| crystal | theory | result |
|---|---|---|
| NiSi(001) covered by ZrC(100) | r²SCAN+rVV10 | W_sep 3.06 J/m^2; shortest interfacial contact distance 1.81 Å; contact potential difference (CPD) -0.455 eV |
| Li3TaO4(001) covered by MgO(100) | r²SCAN+rVV10 | W_sep 2.24 J/m^2; shortest interfacial contact distance 2.03 Å; interface dipole -0.795 eV |